Computed values

At the PET-OMat-S (machine-learned potential) level, TaNiSi2 (Pmn21) shows a volume of 13.4 Å³/atom.